Simulation summary

compound, system, method, remark, "E_vac(modified) − E_vac(unmodified), each relative to the potential deep in the slab [eV]"
"initially clean, siloxane-terminated α-quartz SiO₂(0001) surface after adsorption of 0.7 HBr molecules per nm²", surface area of 1.44 nm² per cell, rev-vdW-DF2//r2SCAN+rVV10, "a rebuilt layer, which a real surface needn't reach", -0.17
rearranged model of F-containing a-Al₂O₃ with O replaced at an areal density of 5.4 nm⁻² by 2 F per O, surface area of 1.11 nm² per cell, r2SCAN+rVV10, "a rebuilt layer, which a real surface needn't reach; one patch of a glass that a learned potential made", -0.21